Simulation summary

r2SCAN meta-GGA run on ordered Hf0.5Zr0.5O2 in No. 7, Cr_Hf center, total magnetic moment 2 μB for q = 0 and 3 μB for q = -1 (remark: such energies were too low in their lab check) finished: vertical emission energy for radiative capture of an electron by the defect in charge state 0 = 1.97 eV, vertical electron photoionization energy of the defect in charge state -1 = 4.15 eV
DD-r2SCAN run on m-zirconium oxide, Fe_Zr center, total magnetic moment 5 μB for q = -1 and 4 μB for q = -2 (remark: such values missed their lab check) finished: vertical emission energy for radiative capture of an electron by the defect in charge state -1 = 1.07 eV, vertical electron photoionization energy of the defect in charge state -2 = 3.02 eV